Computed values

## interstitial H near the interfaces of the Hf0.5Zr0.5O2/SiO2 stack on Si(001), 3.1 Å into the amorphous Hf0.5Zr0.5O2 from interface 2, the first interface of SiO2 with Hf0.5Zr0.5O2, bonded to 1 O at charge +1, bonded to 2 Hf + 1 Zr at charge -1, Fermi level at the VBM of Si, against H2 molecules
hybrid DFT (HSE06) results
remark: one site in one model; not checked against measurements
formation energy (charge +1): -0.82 eV
formation energy (charge -1): 1.47 eV

## C absorbed interstitially below the ferromagnetic Ni(111) surface, 2.1 C atoms/nm², lowest-energy site 2.15–4.3 Å below the surface
rev-vdW-DF2 results
height of C above the clean surface's top atoms: -2.96 Å
distance from C to the nearest Ni: 1.84 Å
Bader charge of C: -0.69 e
change in the slab's magnetic moment: -2.8 μB

## reaction HCl* → Cl* + H* on Si-terminated MnP-type RhSi(011) (axes b < a < c) precovered with 15.2 F per nm², supercell area of 1.58 nm²
harmonic transition-state theory on optB88-vdW//rev-vdW-DF2 results
remark: the same calculation in rev-vdW-DF2 missed its lab check on clean surfaces' barriers; the surface itself rearranges; the layer rearranges into a lower form than its reference; an adsorbed state may be short-lived; the layer has a lower arrangement that the search missed; may include a further rebuilding of the surface; the layer is metastable; only an estimate, as no saddle converged; may be too fast, as any rise to the separated fragments isn't counted; a reactant or product has no intact minimum
log10 of the backward rate constant in s⁻¹ (300 °C, per site at unit coverages): 6.6

## the reaction HfCp(NH)Cl3* → HfCp(NH)Cl2* + Cl* on Hf/N-terminated HfN(100)
harmonic transition-state theory on rev-vdW-DF2 results
remark: this method missed its lab check on barriers; the saddle has no imaginary mode on a rigid slab
log10 of the forward rate constant in s⁻¹ (200 °C): 6.4
log10 of the forward rate constant in s⁻¹ (300 °C): 7.5
log10 of the forward rate constant in s⁻¹ (400 °C): 8.3
log10 of the backward rate constant in s⁻¹ (300 °C, per site at unit coverages): 7.4

## polar orthorhombic HfO2 (space group Pca21, no. 29), strontium replacing hafnium paired with an oxygen vacancy, lowest-energy structure taken separately for each charge
DFT (r2SCAN) results
remark: not checked against measurements
lowest principal value of the elastic dipole (positive if it expands the crystal) (charge -2, Fermi level at the valence band top): 10.4 eV
middle principal value of the elastic dipole (positive if it expands the crystal) (charge -2, Fermi level at the valence band top): 16.1 eV
highest principal value of the elastic dipole (positive if it expands the crystal) (charge -2, Fermi level at the valence band top): 19.7 eV

## Ta3N5 (space group Cmcm), interstitial Pd
G0W0 from r²SCAN + r²SCAN relaxation energies results
remark: a lower state may be missing; less sure for a partly filled d or f shell; not converged with the cell's size; not checked against measurements
transition level above valence band (+2/0): 1.18 eV

## the reaction cyclo[CH(SiI3)CHCHCHCH]* → cyclo[CH(SiI2)CHCHCHCH]* + I* on Mo/Si-terminated tetragonal MoSi2(110)
optB88-vdW//rev-vdW-DF2 results
remark: not checked against measurements
reaction energy (each species adsorbed separately): -1.34 eV

## thermal ALD of ZrAl3 on Al-terminated D023-ZrAl3(110) from Zr(CH3O)(MeCp)2(CH3), then AlI3, then H2, doses: 10 Pa for 2 s then 100 Pa for 10 s then 100 Pa for 10 s, with 5 s purges
a mean-field microkinetic model on rev-vdW-DF2 (worse than guessing on published processes) results
remark: this model missed its lab check; the model has no sink for the precursor's carbon, so any that stays limits growth; saturation is unsure, as dense layers rebuild the surface; etching, with solid ZrC favoured; that may be false, as this functional puts deposition too far uphill
net Al growth per cycle (300 °C): -1.1 atoms/nm²
net Zr growth per cycle (300 °C): -0.38 atoms/nm²

## amorphous In-Ga-Zn oxide (In:Ga:Zn = 1:4:1), In atom (bonded to 5 O; 3.27 Å from the defect) at an O vacancy holding one H (charge -1; as H on metal; the missing O was bonded to 3 Ga; nearest metals Ga at 1.6 Å, Ga at 1.7 Å, Ga at 2.1 Å, Ga at 3.4 Å and Ga at 3.5 Å)
HSE06 on r²SCAN geometries results
remark: such values missed their lab check, which had only other elements; a learned potential made the glass; metals trap two of the electrons, and in HSE06 such forms are almost never as stable as charge +1
quadrupole coupling C_Q of ¹¹⁵In: -325 MHz

## 4H-SiC (space group P63mc, no. 186), aluminum replacing silicon paired with germanium replacing silicon, 4H polytype, charge 0, spin 1/2, on the hexagonal site of Si and the hexagonal site of Si, about C1 symmetry, nucleus: C with 3 Si at 1.85 to 1.87 Å and 1 Al at 2.01 Å, with the most spin
DD-PBE0 on HSE06 geometries results
remark: probably depends on the cell's size
isotropic ¹³C hyperfine coupling a: 10.9 MHz
axial ¹³C hyperfine coupling b (A∥ = a + 2b): 15.1 MHz
net spin on the atom (in its Voronoi cell): 0.146 electrons

## conversion of adsorbed PtF6 and adsorbed silicon into adsorbed PtF5 and adsorbed SiF on Pt(111)
harmonic transition-state theory on optB88-vdW//rev-vdW-DF2 results
remark: the same calculation in rev-vdW-DF2 missed its lab check on barriers; the saddle is only one stage's, and another may be higher; DFT didn't follow the whole path
log10 of the backward rate constant in s⁻¹ (300 °C, per site at unit coverages): -10.8

## a-In–Ga–Zn–O with cation ratio In:Ga:Zn = 3:1:1, O atom (of a hydroxyl; neighbours In at 2.21 Å (which has 6 O), In at 2.23 Å (6 O), In at 2.29 Å (6 O); H at 0.972 Å; 0.97 Å from the defect) at interstitial H (charge +1; as a hydroxyl; nearest metals In at 2.6 Å, In at 2.6 Å, In at 2.6 Å, Ga at 2.7 Å and In at 2.8 Å)
HSE06 ΔSCF on r²SCAN geometries results
remark: a learned potential made the glass; includes a lasting rearrangement of the glass; without the cell's charged background, about 0.2 eV higher per unit of positive charge
core-level O 1s binding-energy shift (relative to its element's mean in the defect-free film): 1.75 eV

## SiO2 (space group P42/mnm), rutile-type structure, in tension along [001], other stresses relaxed
RPBE results
remark: not checked against measurements; in r2SCAN an instability sets in before the peak
engineering tensile strain at the peak stress: 25 %

## a shorted capacitor of tetragonal (P4mm) PbZr0.5Ti0.5O3 (001) between TiN(001) electrodes, 17 cation planes thick, ending in PbO, ordered alloy, rock-salt TiN strained to fit the film, abrupt single-domain model
r²SCAN+rVV10 results
remark: not checked against measurements; the electrode is strained by up to 5.5%; a band edge is near the Fermi level in r2SCAN+rVV10, so carriers may spill into the film
out-of-plane zero-field polarization of the structure in the film's middle: 88.6 μC/cm²

## a-In–Ga–Zn–O with cation ratio In:Ga:Zn = 2:3:1, Zn atom (bonded to 5 O at 1.90 to 2.37 Å), sample 3, generated by quenching, no defect introduced
LAK on r²SCAN geometries results
remark: such values missed their lab check; a learned potential made the glass
quadrupole coupling C_Q of ⁶⁷Zn: -23.7 MHz

## clean diamond(001)-(2×1) surface, neutral Sn atom on C's site, 1.01 nm² supercell
r²SCAN+rVV10 results
Bader charge of the Sn atom (in the ninth atomic layer): 1.77 e